Computed values

non-polar orthorhombic (Pbcn) Hf0.5Zr0.5O2 with Pb on 3.12% of the cation sites and compensating vacancies on 1.56% of the O sites, stress-free, one quasi-random Zr16Hf15PbO63 cell by r2SCAN+rVV10 → effective coordination number of Pb 4.9, mean bond length of Pb 2.375 Å, effective coordination number of Hf 5.7, mean bond length of Hf 2.078 Å, effective coordination number of Zr 5.7, mean bond length of Zr 2.092 Å
Pb-doped monoclinic ZrO2 (P21/c) with Pb on 9.38% of cation sites and charge-compensating vacancies on 4.69% of O sites, fully relaxed Zr29Pb3O61 supercell, one special quasi-random structure by r2SCAN+rVV10 → effective coordination number of Pb 5.2, mean bond length of Pb 2.396 Å, effective coordination number of Zr 6.4, mean bond length of Zr 2.133 Å, effective coordination number of O 3.3, mean bond length of O 2.140 Å
anatase TiO2 with 2 Pb for Ti and 2 O vacancies in 8 formula units, lowest arrangement found, stress-free, space group P-1 by PBEsol (remark: not checked against measurements; the anatase cell is probably only metastable) → effective coordination number of Pb 5.2, largest displacement of Pb from its ideal site 0.81 Å, largest displacement of O from its ideal site 1.55 Å
polar orthorhombic (Pca21) ZrO2 with Pb on 6.25% of the cation sites and compensating vacancies on 3.12% of the O sites, fully relaxed Zr30Pb2O62 supercell, one special quasi-random structure by r2SCAN+rVV10 → effective coordination number of Pb 5.6, mean bond length of Pb 2.427 Å, effective coordination number of Zr 6.5, mean bond length of Zr 2.140 Å, effective coordination number of O 3.3, mean bond length of O 2.143 Å
monoclinic (P21/c) HfO2 with Pb on 6.25% of the cation sites and compensating vacancies on 3.12% of the O sites, stress-free, one quasi-random Hf30Pb2O62 cell by r2SCAN+rVV10 → effective coordination number of Pb 4.2, mean bond length of Pb 2.329 Å, effective coordination number of Hf 6.6, mean bond length of Hf 2.121 Å, effective coordination number of O 3.3, mean bond length of O 2.125 Å
Pb-substituted rutile TiO2 with interstitial hydrogen (8-f.u. supercell, 1 Pb_Ti, 2 H_i), lowest-energy configuration found, relaxed to zero stress, space group Cm by r2SCAN+rVV10 (remark: not checked against measurements) → effective coordination number of Pb 5.6, largest displacement of Pb from its ideal site 0.41 Å, largest displacement of O from its ideal site 0.47 Å, mean bond length of H 0.970 Å, shortest bond of H 0.970 Å, effective coordination number of H 1
vacancy-compensated Pb-doped HfO2 in the antipolar Pbca structure, 9.38% Pb on cation sites, 4.69% V_O on O sites, fully relaxed Hf29Pb3O61 supercell, one special quasi-random structure by r2SCAN+rVV10 → effective coordination number of Pb 5.7, mean bond length of Pb 2.440 Å, effective coordination number of Hf 6.4, mean bond length of Hf 2.119 Å, effective coordination number of O 3.2, mean bond length of O 2.124 Å